Relaxed structures from a DFT study of the gas-phase ligand exchange RuH3(O)F + SiH4 → RuH4(O) + SiH3F

They can include metastable forms and fragments. Learned potentials proposed many of the starting structures.

A free molecule (4 H, 1 O and 1 Ru atoms, singlet), relaxed in ωB97X-D3(BJ):
6
pbc="F F F"
Ru -0.08 -0.159 -0.163
H -0.673 1.306 -0.166
H -0.818 -0.055 1.23
H 1.02 -0.617 0.874
H 1.166 0.745 -0.522
O -0.615 -1.22 -1.254
